Simulation summary

r2SCAN with semicore states predicts that an In atom (bonded to 5 O at 2.05 to 2.32 Å) in amorphous InGaZnO4 quenched at 270 K/ps (defect-free, melt-quenched sample 6) (remark: such values missed their lab check, which had only other elements; a learned potential made the glass) has a quadrupole coupling C_Q of ¹¹⁵In of -279 MHz.